First-principles data

Sc4AuTeSe2 [P2/m]; DFT (r2SCAN); volume-normalized absorption cross section of a small nanosphere in water (400–700 nm) 25 μm²/μm³; volume-normalized absorption cross section of a small nanosphere in water (700–1350 nm) 9.3 μm²/μm³
intermetallic TiNbNi2 [P4/mmm]; DFT (r2SCAN); volume-normalized absorption cross section of a small nanosphere in water (400–700 nm) 13 μm²/μm³; volume-normalized absorption cross section of a small nanosphere in water (700–1350 nm) 4.5 μm²/μm³
SrPd2Sb2 [P4/nmm]; DFT (r2SCAN); volume-normalized absorption cross section of a small nanosphere in water (400–700 nm) 30 μm²/μm³; volume-normalized absorption cross section of a small nanosphere in water (700–1350 nm) 5.9 μm²/μm³
Mn2TiSi [Fm-3m]; DFT (r2SCAN); volume-normalized absorption cross section of a small nanosphere in water (400–700 nm) 8.0 μm²/μm³; volume-normalized absorption cross section of a small nanosphere in water (700–1350 nm) 3.4 μm²/μm³
BiAg2AsTe4 [P2/m]; r2SCAN+rVV10; volume-normalized absorption cross section of a small nanosphere in water (400–700 nm) 5.7 μm²/μm³; volume-normalized absorption cross section of a small nanosphere in water (700–1350 nm) 0.98 μm²/μm³
intermetallic ZrNiAl2 [Pnma]; DFT (r2SCAN); volume-normalized absorption cross section of a small nanosphere in water (400–700 nm) 16 μm²/μm³; volume-normalized absorption cross section of a small nanosphere in water (700–1350 nm) 4.7 μm²/μm³
intermetallic BaMg2Au [Cmcm]; DFT (r2SCAN); volume-normalized absorption cross section of a small nanosphere in water (400–700 nm) 21 μm²/μm³; volume-normalized absorption cross section of a small nanosphere in water (700–1350 nm) 6.9 μm²/μm³
SrIrGa3 [Cmcm]; DFT (r2SCAN); volume-normalized absorption cross section of a small nanosphere in water (400–700 nm) 18 μm²/μm³; volume-normalized absorption cross section of a small nanosphere in water (700–1350 nm) 5.4 μm²/μm³